First-principles data

compound & symmetry & theory & average distance between Zr and its 11 nearest neighbours [angstrom] \\
\hline
P3 Ru3 Sc2 Zr1 & Amm2, no. 38 & PBE & 2.848 \\